Computed values

SrBr2 (P4/n) by r2SCAN => formation energy -2.4 eV/atom; vs expt.: formation enthalpy -715.9 kJ/mol (298 K)
Nb2SeS2 (C222_1, No. 20) by optB88-vdW => largest atomic moment 1.00 μB, magnetisation 0.00 T, lead of parallel spins over the best other order -25 meV per magnetic atom
ScSn2SbS6 (Pc, No. 7) by HSE06+D3 => calculated band gap 1.5 eV
InGaGe2Te (Imma) by r2SCAN+rVV10 => volume 28 Å³/atom